| Compound | Space group | Method | Computed E<sub>gap</sub> [eV] |
|---|---|---|---|
| CrTiO4(SO4) | P1 | HSE06 | 3.1 |
| FePO4 | P-1 | HSE06 | 4.1 |
| hexagonal Eu<sub>5</sub>(PO<sub>4</sub>)<sub>3</sub>Cl | P6<sub>3</sub>/m | HSE06 | 3.0 |
| SrCaN | C2/m | r²SCAN+rVV10 | 0.0 |